Crystal & Space group & Case & Method & Remark & Result \\
\hline
CrAl3 & P63/mmc & (0001) surface, 9.1 Å film & WC & - & magnetic moment 0.51 μ_B/atom \\
InCuAuPt(100) surface & I$\bar{4}$m2 & slab thickness = 8.0 Å & HSE06 & - & calculated band gap 0.00 eV \\
Sn$_6$InNi$_4$(100) surface & I$\bar{4}$2m & slab thickness = 10.1 Å & PBEsol & - & surface energy γ 0.88 J m-2 \\
Hf6RuGa2 & P-62m & Cd substituting for Ga, 1 in 6 & r²SCAN+SOC & - & DOS within ~0.4 eV of E$_F$ 0.959 states/eV per atom \\
Al$_2$BaGe$_2$ & Fmmm & - & PBEsol & - & DOS within ~0.4 eV of E$_F$ 0.243 states/eV per atom; Hill-averaged shear modulus G$_H$ 27.45 GPa; VRH Young's modulus 69.60 GPa; ν$_H$ 0.268; longitudinal sound velocity v$_l$ (polycrystalline) 4.188 km s⁻¹; transverse wave speed c$_T$ in a polycrystalline solid 2.359 km s⁻¹ \\
GaNi$_7$As$_2$ & I4/mmm & Al at the As position, 1 out of 10 & SG4 & doubtful: it includes the strain energy of another functional's geometry & substitution energy E$_{sub}$ 0.55 eV \\
C$_3$Sn$_3$Si$_2$ & Cm & - & PBEsol+D3(BJ) & - & calculated band gap 0.35 eV \\
Sr2Ga3 & Cmcm & - & PBEsol & - & DOS within ~0.4 eV of E$_F$ 0.615 states/eV per atom \\
NiTaO4 & I41md & (100) surface, 9.8 Å film & SOGGA & - & work function φ 6.71 eV \\
Hf2ZrSe4Te2 & Cm & sheet, 2 layers & rev-vdW-DF2 & - & DOS within ~0.2 eV of E$_F$ 0.185 states/eV per atom \\
Be12Fe & I4/mmm & Ti substituting for Fe, 1 in 4 & PBEsol & - & substitution energy E$_{sub}$ -0.62 eV \\
ordered Cd$_{0.75}$Zn$_{0.25}$Se & P$\bar{4}$3m & Al at the Zn position, 1 out of 4 & PBEsol & - & calculated widest band gap in the vicinity of the Fermi level 0.626 eV; calculated E$_{gap}$ (HOMO-LUMO) 0.000 eV \\
ZnCuMg$_6$(100) surface & I4/mmm & slab thickness = 4.4 Å & PBEsol & - & surface energy γ 0.82 J m-2 \\
TiZr$_2$N$_2$ & C2/m & neutral missing Zr atom (4-fold site), 30-atom simulation cell & PBEsol & - & DOS within ~0.4 eV of E$_F$ 0.480 states/eV per atom \\
zircon-type VHoO$_4$ & - & - & TASK & - & magnetic moment 0.67 μ_B/atom \\
CuY$_3$(110) surface & P4/mmm & slab thickness = 7.3 Å & LDA & doubtful: it includes the strain energy of another functional's geometry & surface energy γ 1.23 J m-2 \\